| crystal | space group | system | theory | result |
|---|---|---|---|---|
| InN6Sc5 | P2/m | neutral In_Sc defect (site 3 of 3), 24-atom cell, chemical potentials of the pure elements | DFT (PBE) | formation energy E_f 4.62 eV |
| AsGaIn2P2 | Imm2 | (0 1 0)-oriented surface, 6.1-Å-thick slab | HSE06@PBE | calculated min. direct gap 1.407 eV |